Simulation summary

monoclinic hafnium dioxide, carbon interstitial, overall spin moment 0 μB when the defect charge is +4, 1 μB when it is +3, metastable arrangement when it is +4 / r2SCAN (remark: one charge is never the lowest (negative U); the host also self-traps holes; such energies were too low in their lab check) / E_abs for hole photoemission to the valence band from q = +4 (vertical): 3.61 eV
4H-carborundum (P6₃mc), platinum interstitial, M_tot = 1 μ_B at q = -1, M_tot = 0 μ_B at q = -2 / HISS (remark: such values missed their lab check) / vertical absorption energy for exciting an electron from the defect at charge -2 to the conduction band: 0.89 eV / vertical PL energy, valence band hole captured by the defect at q = -2: 2.79 eV
wurtzite GaN (P63mc), Cr on Ga's site, net spin 2 μB at charge +1 and 3 μB at charge 0 / r2SCAN (remark: such energies were too low in their lab check) / vertical absorption energy for exciting an electron from the defect at charge 0 to the conduction band: 1.22 eV / vertical PL energy, valence band hole captured by the defect at q = 0: 1.15 eV
β-gallia, substitutional carbon impurity at the oxygen site, O site with Ga coordination number 3 and average bond distance 1.87 Å, supercell moment 1 μB for charge +5, 0 μB for charge +4 / HISS (remark: it has rearranged away from the named sites; the same atoms are lower as another defect; an unsure charge correction; the host also self-traps holes; such values missed their lab check) / E_abs for hole photoemission to the valence band from q = +5 (vertical): 3.72 eV
diamond cubic elemental silicon, silver substitutional neighboring the hydrogen interstitial, M_tot = 1 μ_B at q = -1, M_tot = 0 μ_B at q = -2 / DD-r2SCAN (remark: this level is far from its measurements; such values missed their lab check) / vertical absorption energy for exciting an electron from the defect at charge -2 to the conduction band: 0.12 eV / vertical PL energy, valence band hole captured by the defect at q = -2: 1.03 eV
monoclinic zirconium oxide (P2₁/c), substitutional rhenium impurity at the zirconium site, overall spin moment 2 μB when the defect charge is -1, 1 μB when it is -2, metastable arrangement when it is -2 / DD-r2SCAN (remark: one charge is never the lowest (negative U); a lower electronic state was found; such values missed their lab check) / vertical absorption energy for exciting an electron from the defect at charge -2 to the conduction band: 1.91 eV
α-Al2O3 (R-3c), Ir on Al's site, net spin 1 μB at charge -3 and 0 μB at charge -4 / r2SCAN (remark: one charge is never the lowest (negative U); an unsure charge correction; such energies were too low in their lab check) / vertical absorption energy for exciting an electron from the defect at charge -4 to the conduction band: 3.36 eV / vertical PL energy, valence band hole captured by the defect at q = -4: 3.79 eV
indium gallium zinc oxide (P2/m), substitutional hafnium impurity at the indium site neighboring the oxygen vacancy, in the cation-ordered cell, at the In site with 6 O nearest neighbours (average bond 2.19 Å) and the O site with 3 In and 1 Zn nearest neighbours (average bond 2.12 Å), spin moment 1 μB for charge +2 and 0 μB for charge +1, with the charge-+2 state metastable / HSE06 (remark: one charge is never the lowest (negative U); the pair isn't bound at some charges; such energies were too low in their lab check) / vertical absorption energy for exciting an electron from the defect at charge +1 to the conduction band: 2.08 eV / vertical PL energy, valence band hole captured by the defect at q = +1: 0.94 eV
hafnium orthosilicate (I4₁/amd), substitutional phosphorus impurity at the silicon site, M_tot = 1 μ_B at q = -4, M_tot = 0 μ_B at q = -5 / HSE06 (remark: it has rearranged away from the named sites; one charge is never the lowest (negative U); an unsure charge correction; such energies were too low in their lab check) / vertical absorption energy for exciting an electron from the defect at charge -5 to the conduction band: 2.64 eV / vertical PL energy, valence band hole captured by the defect at q = -5: 4.60 eV
zinc blende Si₀.₅Ge₀.₅, germanium vacancy neighboring the fluorine interstitial, atomically ordered alloy, net magnetization 2 μB/cell (q = -1), 1 μB/cell (q = -2) / HISS (remark: the spin is unsure; such values missed their lab check) / vertical absorption energy for exciting an electron from the defect at charge -2 to the conduction band: 0.23 eV / vertical PL energy, valence band hole captured by the defect at q = -2: 1.12 eV
ordered Hf₀.₅Zr₀.₅O₂ (Pc), substitutional magnesium impurity at the hafnium site, M_tot = 1 μ_B at q = -1, M_tot = 0 μ_B at q = -2 / DD-r2SCAN (remark: one charge is never the lowest (negative U); the host also self-traps holes; such values missed their lab check) / E_abs for hole photoemission to the valence band from q = -1 (vertical): 3.01 eV
CuAu-type In₀.₅Ga₀.₅As, substitutional technetium impurity at the gallium site, M_tot = 1 μ_B at q = +1, M_tot = 0 μ_B at q = 0 / r2SCAN (remark: such energies were too low in their lab check) / vertical absorption energy for exciting an electron from the defect at charge 0 to the conduction band: 0.17 eV / vertical PL energy, valence band hole captured by the defect at q = 0: 0.13 eV / E_abs for hole photoemission to the valence band from q = +1 (vertical): 0.25 eV
bixbyite In2O3 (Ia-3), vacancy of In, on the In site with 6 O neighbours at a mean 2.18 Å, net spin 1 μB at charge -2 and 0 μB at charge -3, in a metastable form at charge -2 / HISS (remark: one charge is never the lowest (negative U); such values missed their lab check) / vertical absorption energy for exciting an electron from the defect at charge -3 to the conduction band: 2.52 eV
alpha-quartz silicon dioxide (P3₂21), substitutional arsenic impurity at the silicon site neighboring the oxygen vacancy, overall spin moment 0 μB when the defect charge is +1, 1 μB when it is 0, metastable arrangement when it is 0 / r2SCAN (remark: such energies were too low in their lab check) / vertical absorption energy for exciting an electron from the defect at charge 0 to the conduction band: 5.23 eV / vertical PL energy, valence band hole captured by the defect at q = 0: 1.38 eV
beta-Si3N4 (P63/m), Ti on Si's site, net spin 1 μB at charge -1 and 2 μB at charge -2 / HSE06 (remark: such energies were too low in their lab check) / vertical absorption energy for exciting an electron from the defect at charge -2 to the conduction band: 1.16 eV / vertical PL energy, valence band hole captured by the defect at q = -2: 4.60 eV
hexagonal La2O3 (P-3m1), interstitial H, net spin 0 μB at charge +1 and 1 μB at charge 0 / DD-r2SCAN (remark: one charge is never the lowest (negative U); such values missed their lab check) / vertical absorption energy for exciting an electron from the defect at charge 0 to the conduction band: 1.79 eV
zinc blende gallium(III) arsenide, substitutional nickel impurity at the gallium site, M_tot = 2 μ_B at q = -1, M_tot = 1 μ_B at q = -2 / DD-r2SCAN (remark: such values missed their lab check) / vertical absorption energy for exciting an electron from the defect at charge -2 to the conduction band: 0.16 eV / vertical PL energy, valence band hole captured by the defect at q = -2: 1.19 eV